PBEsol gives As3Ga5P2 in R3m (under biaxial strain of -3% in the (0001) plane) an a-axis length of 3.821 Å, a c-axis length of 48.94 Å, a theoretical density of 5.116 g/cm³, a ⟨d_NN⟩ of 2.364 Å, a distance from arsenic to the closest atom in its first coordination shell of 2.384 Å and a longest As bond length in the first coordination shell of 2.443 Å. PBE gives w-indium nitride (external pressure of 3 GPa) an a-axis length of 3.546 Å, a c-axis length of 5.730 Å, a theoretical density of 6.855 g/cm³, a ⟨d_NN⟩ of 2.162 Å and a mean distance d_avg of the 4 nearest atoms from the N site of 2.164 Å. As measured, InN (P63mc) at ambient pressure has a density of 6.81 g/cm³ (298 K). As measured, InN (hexagonal, P63mc) at ambient pressure has a = 3.548 Å.